{"compound": "Ir(111) (Fm-3m)/YMg(111) (Pm-3m) junction", "method": "r2SCAN+rVV10", "work of separation [J/m²]": 4.23, "shortest distance across [Å]": 2.72, "contact potential [eV]": 2.86}
{"compound": "SrO(100) (Fm-3m)/HfO2(010) (Pbca) junction", "method": "r2SCAN+rVV10", "work of separation [J/m²]": 1.61, "shortest distance across [Å]": 2.11, "interface dipole [eV]": -4.05}
{"compound": "Fm-3m Li2Te(111) on R-3m B6O(10-11), fit 2", "method": "r2SCAN+rVV10", "work of separation [J/m²]": 1.26, "shortest distance across [Å]": 1.80, "interface dipole [eV]": -2.26}
{"compound": "Fm-3m SrF2(110) on I4/m Ba2CaWO6(001), fit 3", "method": "r2SCAN+rVV10", "work of separation [J/m²]": 0.803, "shortest distance across [Å]": 2.18, "interface dipole [eV]": -0.474}
{"compound": "P-3m1 MgAl2C2(10-11) on F-43m CdTe(100)", "method": "r2SCAN+rVV10", "work of separation [J/m²]": 0.795, "shortest distance across [Å]": 2.31, "interface dipole [eV]": -0.982}
{"compound": "AuSn4(010) (Ccce)/MgO(100) (Fm-3m) junction", "method": "r2SCAN+rVV10", "remark": "this method failed a lab check: work of separation", "work of separation [J/m²]": 0.481}
{"compound": "Pt(111) (Fm-3m)/AlTi4N3(0001) (P63/mmc) junction", "method": "r2SCAN+rVV10", "work of separation [J/m²]": 6.49, "shortest distance across [Å]": 2.40, "contact potential [eV]": 0.871}
{"compound": "P-3m1 MgBe2N2(0001) on P43212 ZnP2(001)", "method": "r2SCAN+rVV10", "work of separation [J/m²]": 0.581, "shortest distance across [Å]": 2.16, "interface dipole [eV]": -0.767}